amorphous HfO2 with 6.7 F per nm², surface F atom (bonded to Hf; accepting an H bond from O; 1.6 Å below the adsorbate-free surface's top heavy atom) beside intact adsorbed H2O, coverage 0.84 per nm² / r2SCAN on r2SCAN+rVV10 geometries (remark: one small patch, and a learned potential made the glass; the surface is metastable, as it has a lower form; a bond of the surface opens) / Bader charge of F (ground state): -0.75 e / Bader charge of F (with the core hole, counting its charge): 0.02 e
amorphous Al2O3 with 7.2 F atoms/nm², F atom (bonded to C, and to Al of the surface) of intact adsorbed hexafluorobutadiene, surface coverage 0.90 nm⁻² / r2SCAN on r2SCAN+rVV10 geometries (remark: one small patch, and a learned potential made the glass; the surface is metastable, as it has a lower form) / Bader charge of F (ground state): -0.69 e / Bader charge of F (with the core hole, counting its charge): 0.01 e / adsorbate's gain of Bader electrons with the core hole (which overstates the charge transfer): 0.08
clean In2O3(111) (bixbyite, space group Ia-3), F atom (bonded to C; one of 6 alike) of intact adsorbed hexafluoroacetylacetone (enol), surface coverage 0.56 nm⁻² / r2SCAN on r2SCAN+rVV10 geometries / Bader charge of F (ground state): -0.66 e / Bader charge of F (with the core hole, counting its charge): 0.07 e / adsorbate's gain of Bader electrons with the core hole (which overstates the charge transfer): 0.14 / range of the initial-state F 1s shifts over the like atoms (highest less lowest): 0.39 eV
O(2×2)/Ru(0001) surface with hcp-site O at 1/4 ML coverage, F atom (bonded to C) of intact adsorbed CF, surface coverage 0.99 nm⁻² / r2SCAN on r2SCAN+rVV10 geometries (remark: at best metastable, as a reacted form is lower) / Bader charge of F (ground state): -0.64 e / Bader charge of F (with the core hole, counting its charge): 0.02 e / adsorbate's gain of Bader electrons with the core hole (which overstates the charge transfer): 0.77